{"compound": "CaLa4N4", "space_group": "I4/m", "method": "r2SCAN", "E_form [eV/atom]": -1.33}
{"compound": "calcite-type iron(III) borate", "method": "HSE06", "E_form [eV/atom]": -2.12}